Within PET-OMAD-S (machine-learned potential), MgLa₄Cu intermetallic (P4/mmm) (remark: doubtful: it relaxed to a cell whose proportions differ from the given one's by over 8%) is found to have a bulk modulus of 33 GPa. Within HSE06, a neutral Sb-on-Sc antisite (Sb_Sc) in GeSb₂Sc₂Te₇ (P3̄m1) (36-atom simulation cell) is found to have a calculated widest gap near the Fermi level of 0.517 eV and a calculated gap between filled and empty levels of 0.517 eV. The (010) facet of hafnium palladium antimonide (HfPdSb) (Pnma) (film 8.7 angstroms in thickness) was studied in PBEsol, where its surface energy equals 1.34 J/m². Within BEEF-vdW, a neutral Al-on-As antisite (Al_As) (site 3 of 4) in AlAs₄In₆P₃ (Cm) (42-atom simulation cell) is found to have a density of states within about 0.4 eV of the Fermi level of 0.426 states/eV per atom. Within PBEsol, Zr on the Ta site (Zr_Ta) (8-fold site) in Ta₂NbW₄ intermetallic (Cm) (substitution level 1/8) is found to have a density of states within about 0.4 eV of the Fermi level of 0.692 states/eV per atom. Within HSE06, Hf on the Ti site (Hf_Ti) (next to 4 Ga and 8 Ti) in Ti₂Ga intermetallic (Cmcm) (substitution level 1/24) is found to have a density of states within about 0.4 eV of the Fermi level of 0.579 states/eV per atom. A neutral H interstitial in RhNi (I41/amd) (36-atom cell) was studied in r2SCAN, where its largest shift of a host atom equals 0.042 Å. The (111) facet of magnesium scandium oxide (Mg₂Sc₆O) (Fm3̄m) (film 20.8 angstroms in thickness) was studied in r2SCAN, where its surface energy equals 1.26 J/m².